Simulation summary

Within PET-OMat-S (machine-learned potential), Sn3C2Si7 (Cm) is found to have a bulk modulus K of 52 GPa.